We ran r²SCAN on Cu3Ni3Se8 in #166 and found that its nearest neighbours (Cu–Se) is 2.36 Å and its nearest neighbours (Ni–Se) is 2.41 Å. When Cs2PaI6 in Fm-3m is calculated with r2SCAN+rVV10, the nearest neighbours (Pa–I) is 3.02 Å and the nearest neighbours (Cs–I) is 4.20 Å. When YTi2Ir2 in I4/mmm is calculated with r²SCAN, the nearest neighbours (Ti–Ir) is 2.54 Å and the nearest neighbours (Y–Ir) is 3.26 Å. We ran r²SCAN on Sr3Pt3Cu in #12 and found that its nearest neighbours (Pt–Cu) is 2.47 Å, its nearest neighbours (Pt–Pt) is 2.56 Å, its nearest neighbours (Sr–Pt) is 3.09 Å and its nearest neighbours (Sr–Cu) is 3.17 Å. We ran r²SCAN on MgRuSi in I4mm and found that its nearest neighbours (Ru–Si) is 2.42 Å and its nearest neighbours (Mg–Ru) is 2.80 Å. We ran r²SCAN on Y5RuPt2 in #55 and found that its nearest neighbours (Y–Ru) is 2.70 Å and its nearest neighbours (Y–Pt) is 2.96 Å. We ran r2SCAN+U on Ba2HfMoO6 in #139 and found that its nearest neighbours (Mo–O) is 2.02 Å, its nearest neighbours (Hf–O) is 2.07 Å and its nearest neighbours (Ba–O) is 2.90 Å. When ReB2-type WB2 is calculated with r²SCAN, the nearest neighbours (B–B) is 1.80 Å and the nearest neighbours (W–B) is 2.24 Å. We ran r²SCAN on CsRbCdPb in #11 and found that its nearest neighbours (Cd–Pb) is 2.85 Å, its nearest neighbours (Rb–Pb) is 3.94 Å and its nearest neighbours (Cs–Rb) is 4.04 Å. We ran r²SCAN on CsLi7(P2O7)2 in #2 and found that its nearest neighbours (P–O) is 1.51 Å, its nearest neighbours (Li–O) is 1.87 Å and its nearest neighbours (Cs–O) is 3.08 Å. We ran r²SCAN on CoIn2IO8 in Cmmm and found that its nearest neighbours (Co–O) is 1.84 Å, its nearest neighbours (I–O) is 1.88 Å and its nearest neighbours (In–O) is 2.10 Å. When ScRuIn in #63 is calculated with r²SCAN, the nearest neighbours (Sc–Ru) is 2.69 Å and the nearest neighbours (Ru–In) is 2.75 Å. We ran r²SCAN on CuSe2O5 in P21/c and found that its nearest neighbours (Se–O) is 1.67 Å and its nearest neighbours (Cu–O) is 1.94 Å. We ran r²SCAN on Fe3Ni6Cu in #11 and found that its nearest neighbours (Fe–Ni) is 2.38 Å, its nearest neighbours (Ni–Ni) is 2.45 Å and its nearest neighbours (Ni–Cu) is 2.47 Å. We ran r2SCAN+U on BaSrY4Cu2O10 in Pmc21 and found that its nearest neighbours (Cu–O) is 1.97 Å, its nearest neighbours (Y–O) is 2.28 Å, its nearest neighbours (Sr–O) is 2.52 Å and its nearest neighbours (Ba–O) is 2.55 Å. We ran r²SCAN on CaNi2Ga3 in #191 and found that its nearest neighbours (Ni–Ga) is 2.47 Å and its nearest neighbours (Ca–Ni) is 3.06 Å. We ran r2SCAN+rVV10 on ZrBr2Cl2 in #13 and found that its nearest neighbours (Zr–Cl) is 2.33 Å and its nearest neighbours (Zr–Br) is 2.65 Å. We ran r²SCAN on Y3PS6 in Cmc21 and found that its nearest neighbours (P–S) is 2.14 Å and its nearest neighbours (Y–S) is 2.67 Å. We ran r²SCAN on V2WMo2 in #166 and found that its nearest neighbours (V–Mo) is 2.66 Å and its nearest neighbours (V–W) is 2.66 Å. When Hf5NiSb3 in #193 is calculated with r²SCAN, the nearest neighbours (Hf–Ni) is 2.60 Å, the nearest neighbours (Hf–Hf) is 2.85 Å and the nearest neighbours (Hf–Sb) is 2.92 Å. When Rb4Ce3UTe8 in R-3m is calculated with r2SCAN+rVV10, the nearest neighbours (U–Te) is 3.20 Å, the nearest neighbours (Ce–Te) is 3.21 Å and the nearest neighbours (Rb–Te) is 3.64 Å. We ran r2SCAN+U on VWO4 in Pna21 and found that its nearest neighbours (W–O) is 1.88 Å and its nearest neighbours (V–O) is 1.94 Å. When Sc2InAl in I4/mmm is calculated with r²SCAN, the nearest neighbours (Sc–Al) is 3.07 Å and the nearest neighbours (Sc–In) is 3.07 Å. We ran r²SCAN on BiScOsO6 in #163 and found that its nearest neighbours (Os–O) is 1.93 Å, its nearest neighbours (Sc–O) is 2.09 Å and its nearest neighbours (Bi–O) is 2.35 Å. When Cr2CAs in #194 is calculated with r²SCAN, the nearest neighbours (Cr–C) is 2.07 Å and the nearest neighbours (Cr–As) is 2.56 Å. When Hf2N2Se in #71 is calculated with r²SCAN, the nearest neighbours (Hf–N) is 2.13 Å and the nearest neighbours (Hf–Se) is 2.77 Å. We ran r2SCAN+rVV10 on Cs2PaIBr5 in #107 and found that its nearest neighbours (Pa–Br) is 2.79 Å, its nearest neighbours (Pa–I) is 3.03 Å and its nearest neighbours (Cs–Br) is 3.94 Å. We ran r²SCAN on BaBePH in #156 and found that its nearest neighbours (Be–H) is 1.45 Å, its nearest neighbours (Be–P) is 2.35 Å and its nearest neighbours (Ba–H) is 2.45 Å. We ran r²SCAN on Sr2Pd4Sn3Ge in #115 and found that its nearest neighbours (Pd–Ge) is 2.64 Å, its nearest neighbours (Pd–Sn) is 2.64 Å and its nearest neighbours (Sr–Sn) is 3.49 Å. We ran r²SCAN on Mg2CoNiGe2 in #72 and found that its nearest neighbours (Co–Ge) is 2.38 Å, its nearest neighbours (Ni–Ge) is 2.41 Å and its nearest neighbours (Mg–Ni) is 2.74 Å. We ran r²SCAN on Ba3Pt7In2 in #166 and found that its nearest neighbours (Pt–In) is 2.71 Å, its nearest neighbours (Pt–Pt) is 2.81 Å, its nearest neighbours (Ba–Pt) is 3.32 Å and its nearest neighbours (Ba–In) is 3.36 Å. We ran r2SCAN+rVV10 on Cs2HfCl5F in #107 and found that its nearest neighbours (Hf–F) is 1.95 Å, its nearest neighbours (Hf–Cl) is 2.46 Å and its nearest neighbours (Cs–Cl) is 3.60 Å.